First-principles data

Crystal	Space group	System	Theory	Remark	Result
α-cobalt(0001)	P6_3/mmc, no. 194	4.0 Å thin film	GGA-PBEsol	-	average nearest-neighbor distance ⟨d_NN⟩ 2.359 angstrom; slab thickness d between the centres of the outermost atoms 1.887 angstrom; shortest nearest-neighbor distance 2.359 angstrom
Ag3Ir3Mo2W4	Pm, no. 6	-	GGA-PBEsol	-	density of states within about 0.4 eV of the Fermi energy 0.645 states/eV per atom
Mg2HgZn2Te5	R3m	-	PBEsol+D3(BJ)	-	cell volume per atom 30.9 Å³/atom
Sn3Ge4Si3	Cm	neutral Ge-on-Si antisite (next to 1 Ge and 3 Si), 30-atom cell, from the pure elements	LDA	doubtful: it includes the strain energy of another functional's geometry	ΔE_f -0.14 eV
Cd3ZnS2Se2	Pm	In substituting for Cd (site 3 of 3), under +1.2% of biaxial strain in the (001) plane (on the ordered crystal's own axes), 8.33% In	GGA-PBEsol	-	calculated largest eigenvalue gap in the neighborhood of the Fermi level 0.588 eV; calculated energy gap between occupied and unoccupied states 0.000 eV
sulfur	P3_221, no. 154	-	GGA-PBE	-	a 5.168 angstrom; unit-cell parameter c 4.407 angstrom
HgMgSe2	R3m, no. 160	-	GGA-PBE	-	a 4.351 angstrom; unit-cell parameter c 21.06 angstrom; crystal density 5.523 g/cm3; average nearest-neighbor distance ⟨d_NN⟩ 2.631 angstrom; average distance d_avg from Se to the 4 nearest atoms 2.656 angstrom
BiFeO2S	P4mm	neutral Bi-on-Fe antisite, 30-atom cell	GGA-PBE	-	mean outward relaxation of the nearest neighbours around the defect 0.232 angstrom; maximum host-atom displacement 0.505 angstrom